| formula | case | functional | remark | result |
|---|---|---|---|---|
| (2×1)-reconstructed Si(100) with one Cl on every dimer atom after Cl→F exchange of 5.1 per nm² | reaction Cl(surface) + HF(g) → F(surface) + HCl(g), 1.18 nm² supercell | rev-vdW-DF2//r2SCAN+rVV10 | r2SCAN+rVV10 missed its lab check on metals | integral reaction energy at this coverage, averaged from zero coverage -0.13 eV; mean reaction energy between 3.4 nm⁻² and this coverage -0.13 eV |
| SiPh(OMe)3 adsorbed on dried amorphous SiO2, with strained, exposed Si and 1.4 free OH per nm² | coverage 0.69 per nm², reacted: split into SiC8H11O2 (on O) and CH3O (on Si), 1 Si-O bond opened | rev-vdW-DF2//r2SCAN+rVV10 | the same calculation in r2SCAN+rVV10 missed its lab check; one small patch, and a learned potential made the glass; the surface is metastable, as it has a lower form; other products may be lower | adsorption energy with surface reaction, referenced to the gas-phase molecule (exothermic negative) -1.91 eV |
| amorphous InGaZnO4 | Zn atom (neighbours O at 1.92, 1.97 and 1.98 Å; H at 1.65 and 1.75 Å; nearest metal Zn at 2.95 Å; 1.65 Å from the defect) at an O vacancy holding two H (charge +1; as two H on metals; the missing O was bonded to 3 In and 1 Zn; nearest metals Zn at 1.7 Å, In at 2.3 Å, In at 2.3 Å, In at 2.5 Å and Zn at 3.0 Å) | LAK on r2SCAN geometries | a learned potential made the glass; the structure isn't a minimum in HSE06; this form is never the stable one in HSE06 | local s spin magnetization inside the PAW sphere -0.016 electrons; p-projected spin density integrated over the atomic PAW sphere -0.007 electrons; d spin density integrated over the atom's PAW sphere 0.094 electrons |
| AlN in the B4 (wurtzite) structure | (0001) thin film under -3% biaxial strain | DFT-r2SCAN | not checked against measurements | longitudinal acoustic velocity along c (open circuit) 11.91 km/s |
| SrF2(111) | reaction Sr* + 2 F* + Zn(C2H5)2(g) → Sr vacancy + SrF(C2H5)(g) + ZnF(C2H5)(g) at a top Sr atom (originally bonded to 7 F), 1.29 nm² cell | r2SCAN+rVV10 | this method missed its lab check on which materials etch | net reaction energy per atom removed 8.38 eV |
| the reaction NH3* + Br* → NH2* + HBr* on Mo(111) | - | r2SCAN+rVV10//rev-vdW-DF2 | the same calculation in rev-vdW-DF2 missed its lab check | transition-state energy relative to the separately adsorbed reactants 2.16 eV |
| N_S defect in freestanding single-layer 2H-WS2 at +4% biaxial strain | - | dielectric-dependent range-separated hybrid r2SCAN | such values missed their lab check | trap level Et − Ev (+1/0) 0.19 eV; trap depth Ec − Et (+1/0) 1.72 eV; (+1/0) charge transition level relative to the vacuum level -5.98 eV; trap level Et − Ev (0/-1) 1.09 eV; trap depth Ec − Et (0/-1) 0.81 eV; (0/-1) charge transition level relative to the vacuum level -5.07 eV |
| CH3CH adsorbed on Si-terminated Mo3Si(110) | - | rev-vdW-DF2 | - | net Bader charge of the adsorbate -0.90 e; work-function difference between the surface with and without the adsorbate, one adsorbate per 1.35 nm² -0.07 eV; largest harmonic frequency of the adsorbed species 2958 cm^-1 |
| gas-phase dissociation Mo(NtBu)2Cl⁺ → Mo(NtBu)2⁺ + Cl | - | ωB97M-V//ωB97X-D3(BJ) | not checked against measurements | dissociation energy D_0 3.62 eV |
| indium zinc oxide (amorphous, 2 In per 1 Zn) | O atom (bonded to 3 In and 1 Zn; 3.01 Å from the defect) at interstitial H (charge -1; as H on metal; nearest metals In at 1.8 Å, In at 2.1 Å, In at 2.7 Å, Zn at 3.1 Å and Zn at 3.4 Å) | DFT-r2SCAN | not checked against measurements; a learned potential made the glass; usually not the lowest form at this charge; without the cell's charged background, about 0.2 eV higher per unit of positive charge; with the core hole its sign may differ | initial-state contribution to the O 1s binding energy shift from the average over O atoms in the defect-free film 0.51 eV; O 1s BE shift (initial state only, same atom, defective minus pristine) 0.27 eV |
| the gas-phase dissociation ZnMe(vinyl) → ZnMe + C2H3 | - | CCSD(T)//ωB97X-D3(BJ) | not checked against measurements | energy required to break the bond at T = 0 K 3.60 eV |
| SiO2/GaN stack with interfaces on the polar GaN faces | N atom (bonded to 4 Ga at 1.94 to 1.95 Å; 5.9 Å into the GaN from the interface at the N face (000-1) of GaN) in a stack | r2SCAN ΔSCF on HSE06 geometries | atoms' shifts narrowly missed their lab check; one small model of the interface | N 1s BE shift (reference: mean peak position inside the GaN) -0.02 eV |
| gas-phase reaction SnF4 + H2S → SnF3(SH) + HF | - | ωB97M(2)//PBE0-D3(BJ) | not checked against measurements; the barrier from the reactants' complex may be much higher | enthalpy of activation at 298 K (one step, relative to separated reactants) 15.7 kJ/mol |
| bare (100) face of TiN | reaction Ru(EtCp)2 → C14H17Ru* + H* (by C-H scission, on the surface's metal atoms; Ru(EtCp)2 = bis(ethylcyclopentadienyl)ruthenium) at a full inhibitor layer of butanal (bound by butanal → C4H7O* + ½ H2; 5.6 per nm²), A = 1.78 nm², P = 10 Pa | transition-state theory on r2SCAN+rVV10 | not checked against measurements; a higher saddle may lie on the way; an unconfirmed saddle; with estimated vibrations | Arrhenius activation energy Ea with the adsorbed state as initial state, T = 250 °C 3.05 eV; log10 of the prefactor of the reaction from the adsorbed state in s⁻¹ at 250 °C 13.5; log10 of the first-order rate constant for reaction of the adsorbed species, in s⁻¹, at 250 °C -15.9; log10 of the reverse rate constant in s⁻¹ at 250 °C 10.6; log10 of the probability of reaction per gas-surface collision at 250 °C -27.2 |
| the reaction CHCCHCC* → CCCHCC* + H* on Al/Co-terminated CoAl(110) | - | r2SCAN+rVV10//rev-vdW-DF2 | not checked against measurements; the slab's lower magnetic state isn't used | reaction energy at infinite separation of the adsorbed species 0.20 eV |
| W substituting for Al at the Σ5 (210)[001] symmetric tilt grain boundary in L1_2-Al3Sc | replacing aluminum 3.9 Å from the grain-boundary plane, one solute atom for every 1.12 nm² | DFT-r2SCAN | not checked against measurements | segregation energy relative to a substitutional site in bulk Al3Sc (negative = favorable segregation) -0.37 eV |